Simulation summary

Si-Al-Ti-O glass (cation ratio Si:Al:Ti = 50:36:14); r²SCAN+rVV10 (remark: a learned potential made the glass); site-averaged Al Born charge: 2.79 e; site-averaged O Born charge: -1.76 e; site-averaged Si Born charge: 3.32 e; site-averaged Ti Born charge: 3.92 e
Si-Na-O glass (cation ratio Si:Na = 65:35); r²SCAN+rVV10 (remark: a learned potential made the glass); site-averaged Na Born charge: 1.07 e; site-averaged O Born charge: -1.60 e; site-averaged Si Born charge: 3.05 e